Computed values

SiC (P6_3mc), phosphorus on the silicon sublattice at the Si core of a vacancy-type Frank partial, 4H polytype, b = 1/4[0001], line direction ⟨11-20⟩, fault plane (0001), lowest-energy core found, one defect every 12.3 Å along the line
functional: HSE06 on r2SCAN geometries
remark: the same calculation in r2SCAN missed its lab check in Si
defect–dislocation binding energy at EF = EV + 0.59 eV, positive for attraction: 0.74 eV
defect–dislocation binding energy at EF = EV + 2.27 eV, positive for attraction: 1.50 eV